| Compound | Space group | Case | Theory | Result |
|---|---|---|---|---|
| SrMnIn3 | Pm-3m, No. 221 | +2% uniaxial strain along [001], other dimensions held | MACE-MPA-0+D3(BJ) (machine-learned potential) | E_strain 3.751 meV/atom; σ_uniaxial (tensile > 0) 2.188 GPa |
| TaVNi12Ga2 | I4/mmm, No. 139 | - | MACE-MPA-0 (machine-learned potential) | lowest q = 0 optical phonon frequency ν_opt (minus sign if imaginary) 114.8 1/cm |
| InB3P4 | P3m1, No. 156 | - | DFT (LDA) | DOS within ~0.2 eV of EF 0.178 states/eV per atom |
| Sr2Cu2CdGe3 | Amm2, No. 38 | - | HISS | calculated Eg 0.00 eV |